| Formula | Space group | Case | Method | Remark | Result |
|---|---|---|---|---|---|
| La2MnFeO6 | R-3, rhombohedral | +2% uniaxial strain along [0001], other dimensions held | DFT-LDA | not the ground state | calculated band gap 0.0 eV |
| SrPbTi2O6 | P4mm | P4mm order with 67% unlike pairs | hybrid DFT (HSE06) | doubtful: it includes the strain energy of another functional's geometry | energy relative to the I4mm order 0.664 meV/atom |
| marcasite-type RuAs2 | Pnnm | +2.4% biaxial strain in the (001) plane, other dimensions held | MACE-MPA-0 (machine-learned potential) | without LO-TO splitting | highest zone-center phonon 230 cm⁻¹ |
| Ba2ZrTiO6 | P4/mmm, tetragonal | -0.8% biaxial strain in the (110) plane | AM05 | - | calculated smallest direct gap 2.241 eV |
| Co3Ni2Si10 | C2/m, monoclinic | -2% uniaxial strain along [001] | DFT (r2SCAN) | - | density of states within about 0.4 eV of the Fermi level 0.194 states/eV per atom; energy relative to the unstrained cell 5.095 meV/atom; uniaxial stress, positive in tension -6.416 GPa |
| NaAgCr2F8 | Immm, orthorhombic | - | PET-OMat-S (machine-learned potential) | - | lowest optical phonon at the zone centre (negative if imaginary) 80.38 cm⁻¹ |
| HgCd7S6Se2 | Cm, monoclinic | - | Stillinger-Weber (force field) | - | volume 26 Å³ per atom |
| VSn3S7Se | P3m1 | - | DFT (r2SCAN) | - | calculated band gap 0.0 eV |
| NbCo2Pt | P4/mmm, tetragonal | +2% uniaxial strain along [110], other dimensions held | DFT (PBEsol) | - | magnetic moment 0.2 μB per atom |
| WMoO6 | - | two-dimensional crystal | DFT (PBEsol) | - | electron effective mass 0.52 electron masses |
| WC-type MoN | P-6m2, hexagonal | +3% biaxial strain in the (0001) plane | DFT (PBE) | - | density of states within about 0.2 eV of the Fermi level 0.594 states/eV per atom; mean Fermi velocity 5.734 10⁵ m/s; energy relative to the unstrained cell 33.78 meV/atom; mean in-plane stress, positive in tension 16.87 GPa |
| InGaAs2 | P3m1, trigonal | +1.5% biaxial strain in the (11-20) plane | PET-OMat-S+D3(BJ) (machine-learned potential) | - | volume 26 Å³ per atom |